First-principles data

At the B2GP-PLYP-D3(BJ)//ωB97X-D3(BJ) level, the dissociative attachment process e + CBr3 → Br + CBr2⁻ in the gas phase (remark: not checked against measurements) shows a minimum energy thermochemically required for the reaction at 0 K of 0.41 eV. At the ωB97M-V//ωB97X-D3(BJ) level, the gas-phase dissociative ionization e⁻ + Si(NMe2)(OH) → Si(NMe2)⁺ + OH + 2 e⁻ (remark: not checked against measurements) shows a minimum energy thermochemically required for the reaction at 0 K of 11.44 eV. At the CCSD(T)//ωB97X-D3(BJ) level, the electron-induced dipolar dissociation of gaseous YH2(NH2) into YH2⁺ and NH2⁻ (remark: not checked against measurements) shows a minimum energy thermochemically required for the reaction at 0 K of 9.89 eV. At the r²SCAN-D4//ωB97X-D3(BJ) level, the gas-phase dissociative electron attachment e⁻ + GaF2Br → GaFBr⁻ + F (remark: not checked against measurements) shows a minimum energy thermochemically required for the reaction at 0 K of 2.13 eV. According to r²SCAN-D4//ωB97X-D3(BJ), the reaction TaO(NH2)2(g) + e⁻ → TaO(NH2)⁻(g) + NH2(g) (remark: not checked against measurements) has a minimum energy thermochemically required for the reaction at 0 K of 3.69 eV. At the CCSD(T)//ωB97X-D3(BJ) level, the gas-phase ion-pair formation e⁻ + V(OMe)2 → V(OMe)⁺ + OCH3⁻ + e⁻ (remark: not checked against measurements) shows a minimum energy thermochemically required for the reaction at 0 K of 9.92 eV. According to r²SCAN-D4//ωB97X-D3(BJ), the gas-phase dissociative ionization e⁻ + SnH2(CF3) → SnH2 + CF3⁺ + 2 e⁻ (remark: not checked against measurements) has a minimum energy thermochemically required for the reaction at 0 K of 10.77 eV. At the ωB97M-V//ωB97X-D3(BJ) level, the gas-phase dissociative ionization e⁻ + c-C4F8O → C4F7O (SMILES F[C]1OC(F)(F)C(F)(F)C1(F)F) + F⁺ + 2 e⁻ (parent molecule: octafluorotetrahydrofuran) shows a minimum energy thermochemically required for the reaction at 0 K of 22.65 eV. According to r²SCAN-D4//ωB97X-D3(BJ), dissociative electron attachment to gas-phase ReO2(OH) forming OH⁻ and ReO2 (remark: not checked against measurements) has a minimum energy thermochemically required for the reaction at 0 K of 3.56 eV. At the ωB97M-V//ωB97X-D3(BJ) level, the Cl⁻ + AsOCl2⁺ ion-pair channel of gas-phase AsOCl3 under electron impact (remark: not checked against measurements) shows a minimum energy thermochemically required for the reaction at 0 K of 8.85 eV. At the CCSD(T)//ωB97X-D3(BJ) level, the dissociative attachment process e + C2F5Br → F + CF3CFBr⁻ in the gas phase (parent molecule: bromopentafluoroethane) (remark: not checked against measurements) shows a minimum energy thermochemically required for the reaction at 0 K of 2.72 eV. At the PBE0-D3(BJ)//ωB97X-D3(BJ) level, the gas-phase ion-pair formation e⁻ + BH(AsH3) → B(AsH3)⁺ + H⁻ + e⁻ (remark: not checked against measurements; a ground state's spin is unsure; a species has a lower, rearranged form; the neutral has a lower form) shows a minimum energy thermochemically required for the reaction at 0 K of 10.05 eV. According to CCSD(T)//ωB97X-D3(BJ), the gas-phase dissociative ionization e⁻ + GeMe2Et → GeMe2 + C2H5⁺ + 2 e⁻ (remark: not checked against measurements; a structure keeps a stray imaginary mode) has a minimum energy thermochemically required for the reaction at 0 K of 10.01 eV. At the r²SCAN-D4//ωB97X-D3(BJ) level, the reaction AlCl(OH)(g) + e⁻ → AlCl⁻(g) + OH(g) (remark: not checked against measurements) shows a minimum energy thermochemically required for the reaction at 0 K of 3.30 eV. According to B2GP-PLYP-D3(BJ)//ωB97X-D3(BJ), the gas-phase ion-pair formation e⁻ + AsH(NMe2) → As(NMe2)⁺ + H⁻ + e⁻ (remark: not checked against measurements; spin-contaminated) has a minimum energy thermochemically required for the reaction at 0 K of 9.17 eV. According to r²SCAN-D4//ωB97X-D3(BJ), the gas-phase dissociative ionization e⁻ + AlMeEt → AlMe + C2H5⁺ + 2 e⁻ (remark: not checked against measurements) has a minimum energy thermochemically required for the reaction at 0 K of 10.01 eV. At the ωB97M-V//ωB97X-D3(BJ) level, the gas-phase dissociative ionization e⁻ + SnCl2(C2H4) → SnCl(C2H4)⁺ + Cl + 2 e⁻ (remark: not checked against measurements) shows a minimum energy thermochemically required for the reaction at 0 K of 10.51 eV. According to CCSD(T)//ωB97X-D3(BJ), dissociative electron ionisation of an isolated SrH molecule into Sr⁺, neutral H and 2 outgoing electrons (remark: not checked against measurements) has a minimum energy thermochemically required for the reaction at 0 K of 7.31 eV. At the CCSD(T)//ωB97X-D3(BJ) level, dissociative electron ionisation of isolated SnF2(OH)2 (products: SnF2(OH), OH⁺, 2 e⁻) (remark: not checked against measurements) shows a minimum energy thermochemically required for the reaction at 0 K of 16.75 eV. According to PBE0-D3(BJ)//ωB97X-D3(BJ), the reaction HfF4(CO)(g) + e⁻ → HfF4⁻(g) + CO(g) (remark: not checked against measurements) has a minimum energy thermochemically required for the reaction at 0 K of -0.11 eV. At the ωB97M-V//ωB97X-D3(BJ) level, the gas-phase dissociative electron attachment e⁻ + HfCl2(NEtMe) → HfCl2⁻ + NEtMe (remark: not checked against measurements) shows a minimum energy thermochemically required for the reaction at 0 K of 2.66 eV. According to CCSD(T)//ωB97X-D3(BJ), the gas-phase electron-impact dissociative ionization ReOF + e⁻ → F⁺ + ReO + 2e⁻ (remark: not checked against measurements; some of this molecule's thresholds have a large triples correction; a ground state's spin is unsure; lacks the spin-orbit correction) has a minimum energy thermochemically required for the reaction at 0 K of 23.13 eV. At the r²SCAN-D4//ωB97X-D3(BJ) level, the gas-phase dissociative ionization e⁻ + Mg(NH2)(NEtMe) → Mg(NH2) + NEtMe⁺ (rearranged) + 2 e⁻ (remark: not checked against measurements) shows a minimum energy thermochemically required for the reaction at 0 K of 8.05 eV. At the B2GP-PLYP-D3(BJ)//ωB97X-D3(BJ) level, the gas-phase dissociative electron attachment e⁻ + MoF2 → MoF + F⁻ (remark: not checked against measurements) shows a minimum energy thermochemically required for the reaction at 0 K of 1.92 eV.